{"compound": "beryllium-doped 4H-SiC (P6_3mc) with [Be_C] = 7.6×10²⁰ cm⁻³ (1.56% of that sublattice)", "system": "periodically repeated neutral dopants, k site coordinated by 4 Si, r2SCAN lattice constants of the pristine host, site symmetry 3m, no SOC", "method": "HSE06 on r2SCAN geometries", "remark": "not checked against measurements; another form is close in energy, and other methods may prefer it; the valence band edge is ill-defined", "calculated mean energy of the second-lowest minority-spin impurity band in the gap above the valence band edge [eV]": 1.97, "calculated E_bottom of the second-lowest minority-spin in-gap impurity band measured from the VBM [eV]": 1.73, "calculated upper edge of the second-lowest minority-spin in-gap impurity band relative to the VBM [eV]": 2.18, "filling of the second-lowest minority-spin impurity band in the gap [%]": 0.0, "percentage of the second-lowest minority-spin in-gap impurity band on Be [%]": 26, "2nd-lowest minority-spin in-gap IB weight on Be's neighbors [%]": 33}
{"compound": "Tl-doped 3C-SiC (F-43m) with 3.12% of the C sites substituted (1.5×10²¹ cm⁻³)", "system": "periodic dopants in the neutral charge state, lattice vectors of the r2SCAN-relaxed undoped host, spin-orbit effects omitted", "method": "r2SCAN meta-GGA", "remark": "not checked against measurements", "calculated mean energy of the second-lowest minority-spin impurity band in the gap above the valence band edge [eV]": 1.94, "calculated E_bottom of the second-lowest minority-spin in-gap impurity band measured from the VBM [eV]": 1.84, "calculated upper edge of the second-lowest minority-spin in-gap impurity band relative to the VBM [eV]": 2.22, "filling of the second-lowest minority-spin impurity band in the gap [%]": 63, "percentage of the second-lowest minority-spin in-gap impurity band on Tl [%]": 30, "2nd-lowest minority-spin in-gap IB weight on Tl's neighbors [%]": 25}
{"compound": "3C-SiC (F-43m) with Tl on 1.56% of the C sites (7.6×10²⁰ cm⁻³)", "system": "periodic array of neutral dopants, at the undoped r2SCAN lattice, no spin-orbit coupling", "method": "TASK on r2SCAN geometries", "remark": "not checked against measurements", "calculated mean energy of the second-lowest minority-spin impurity band in the gap above the valence band edge [eV]": 1.97, "calculated E_bottom of the second-lowest minority-spin in-gap impurity band measured from the VBM [eV]": 1.79, "calculated upper edge of the second-lowest minority-spin in-gap impurity band relative to the VBM [eV]": 2.18, "filling of the second-lowest minority-spin impurity band in the gap [%]": 50, "percentage of the second-lowest minority-spin in-gap impurity band on Tl [%]": 32, "2nd-lowest minority-spin in-gap IB weight on Tl's neighbors [%]": 24}